Computed values

GaAs:Hg (F-43m, [Hg] = 1.4×10²¹ cm⁻³, 6.25% of the Ga sublattice), periodic array of neutral dopants, at the undoped r2SCAN lattice, no spin-orbit coupling
functional: HSE06 on r2SCAN geometries
remark: this method missed its lab check
rise of the absorption edge: 0.454 eV
optical effective mass of the holes: 0.436 m_e
unscreened plasma energy: 2.08 eV